formula  space group  functional  volume per atom [Å³ per atom]
AlLa3Se2  Immm  r2SCAN+rVV10  29.7
YSc2GaC  P4/mmm  r2SCAN meta-GGA  19.5
AlFeOsTa  F-43m  r2SCAN meta-GGA  13.9
Cd2K2PuTe4  C2/m  r2SCAN+rVV10  34.3
Ca2Rh5ScSi2  P4/mbm  r2SCAN meta-GGA  16.6
SrCu2P2  P4/nmm  r2SCAN meta-GGA  16.8
PdSnSr  P-62m  r2SCAN meta-GGA  24.5
NiTa2Te5  Cmcm  r2SCAN+rVV10  26.9